{"formula": "RhH(CO)4 on O-precovered Rh(111) (7.9 O/nm²)", "case": "surface cell area 1.01 nm²", "xc": "rev-vdW-DF2", "remark": "a ligand is bound by another atom than usual; the layer rearranges into a higher form than its reference, and a lower one may exist; an adsorbed state may be short-lived; it may split as it lands; the search may have missed a lower arrangement of the layer", "r(Rh–H) within the adsorbate [Å]": 1.80}